## Sc4CoAg3 [P4/mmm], [001] axis strained uniaxially by +3.6%
BLYP results
average DOS within approximately ±0.2 eV of the Fermi level: 0.917 states/eV per atom
spin polarization near the Fermi level: -2.84 %
largest atomic spin magnetic moment: 0.553 Bohr magnetons

## ordered In0.8Al0.2Sb [R-3m]
PET-MAD-S 1.6 (machine-learned potential) results
C44: 37.73 GPa
ν_H: 0.292
polycrystalline P-wave velocity: 3.603 km s⁻¹
transverse sound velocity v_t of the polycrystalline aggregate: 1.954 km s⁻¹
elastic Debye temperature θ_D: 216.0 K

## PtPdCu3 [Imm2]
DFT (PBEsol) results
cell volume per atom: 12.9 Å³ per atom

## TaZrCN [R-3m]
DFT (PBEsol) results
average DOS within approximately ±0.2 eV of the Fermi level: 0.284 states/eV per atom

## ordered ScHf2.5Zr0.5N4 [I4/mmm], -2% equibiaxial strain in (110)
r2SCAN meta-GGA results
calculated bandgap energy: 0.00 eV

## Ca3Fe2O4Cl2 [I4/mmm]
r2SCAN meta-GGA results
crystallographic density D_x: 3.828 g cm⁻³
mean distance to the closest neighbouring atom: 2.284 Å
lattice parameter a: 3.900 Å
cell length c: 20.93 Å
mean distance between the Ca site and its first-shell neighbors: 2.492 Å

## C4H12I4N2 [P-1]
HSE06 hybrid DFT results
calculated bandgap energy: 2.87 eV

## ordered InTe0.5Se0.5 [P63mc]
mTASK results
harmonic average of the effective mass of holes over crystal directions: 0.360 m0

## Mg4Pt2GaSn [P-6m2], [1-100] axis strained uniaxially by +1%
HSE06 hybrid DFT results
average DOS within approximately ±0.2 eV of the Fermi level: 0.145 states/eV per atom

## Ti3Co3IrAl [C2221]
r2SCAN meta-GGA results
magnetic moment per atom: 0.37 μ_B/atom

## Rh3PO7 [R3m]
DFT (PBEsol) results
cell volume per atom: 12.3 Å³ per atom

## CuAgCdGeSe2Te2 [P1]
DFT (PBEsol) results
formation enthalpy: -0.20 eV per atom

## InGa2BN4 [P-4m2]
N12-SX results
calculated smallest valence-to-conduction band gap at the same k-point: 2.508 eV

## Fe3Sn [P63/mmc], +1% strain along [1-100], no Poisson relaxation
PBEsol+DMFT results
largest local d moment surviving at long times in the paramagnet: 1.707 Bohr magnetons
largest unscreened (instantaneous) d-shell local moment: 2.278 Bohr magnetons
quasiparticle mass enhancement 1/Z: 4.453

## CrTa4VB6 [P2/m]
r2SCAN meta-GGA results
formation enthalpy: -0.51 eV per atom

## Hg2PbBi5 [Cm]
BEEF-vdW results
average DOS within approximately ±0.2 eV of the Fermi level: 0.490 states/eV per atom